Y-doped polar orthorhombic HfO2 (Pca2₁) with Y on 6.25% of cation sites and charge-compensating vacancies on 1.56% of O sites, (111) film, biaxial strain ε = -3%, one quasi-random cation arrangement in a Hf30Y2O63 cell | r²SCAN+rVV10 | mean qB(Y) 2.23 e | mean qB(Hf) 2.72 e | mean qB(O) -1.36 e
SiHOC(CH3)(CHC(CH3)(O)) adsorbed on Si-terminated MnP-type RhSi(011) (axes b < a < c) | rev-vdW-DF2 | net adsorbate charge (Bader partitioning of the electron density) -0.79 e | work function change upon adsorption at one adsorbate per 1.58 nm² -0.12 eV | highest harmonic vibrational frequency of the adsorbate 3065 cm⁻¹